DFT results

* Ir2LaZn2 [I4/mmm]: HSE lowest optical phonon at the zone centre (negative if imaginary) 50.14 cm⁻¹
* LuHf2NbO8 [I-4m2]: MACE-MPA-0+D3(BJ) (machine-learned potential) lowest optical phonon at the zone centre (negative if imaginary) -117.0 cm⁻¹
* Hg2SnS2Te [P3m1]: PET-MAD-S 1.6 (machine-learned potential) lowest optical phonon at the zone centre (negative if imaginary) -68.19 cm⁻¹
* Bi2CsMg4Sb [P4/mmm]: DFT-LDA lowest optical phonon at the zone centre (negative if imaginary) 44.51 cm⁻¹
* TiIn7 [Fm-3m]: HSEsol lowest optical phonon at the zone centre (negative if imaginary) 35.10 cm⁻¹
* N4Sc3W [P2/c]: PET-OMat-S (machine-learned potential) lowest optical phonon at the zone centre (negative if imaginary) -93.80 cm⁻¹
* Mg2O8Sb2Sr [R-3]: MACE-MPA-0 (machine-learned potential) lowest optical phonon at the zone centre (negative if imaginary) -77.81 cm⁻¹
* CdHgMg2Te4 [P3m1]: SevenNet-0 (machine-learned potential) lowest optical phonon at the zone centre (negative if imaginary) 21.60 cm⁻¹
* UNi2Al3 [P6/mmm]: DFT-LDA (remark: not the ground state) lowest optical phonon at the zone centre (negative if imaginary) 117.4 cm⁻¹
* Al4Pb [P-3m1]: GGA-PBEsol lowest optical phonon at the zone centre (negative if imaginary) 13.62 cm⁻¹
* Cu5Pt3 [P4/mmm]: SevenNet-l3i5 (machine-learned potential) lowest optical phonon at the zone centre (negative if imaginary) 76.69 cm⁻¹
* Sb2RuTiO6 [C2/m]: GGA-PBEsol lowest optical phonon at the zone centre (negative if imaginary) -402.6 cm⁻¹